Ge2SSe3, neutral Vac_Se (site 3 of 3) in a sheet, 36-atom cell | PBE+D3(BJ) (remark: doubtful) | work function 5.40 eV
GeP (germanium phosphide), neutral Vac_P (site 3 of 3) in a sheet, 36-atom cell | GGA-PBE | work function 5.15 eV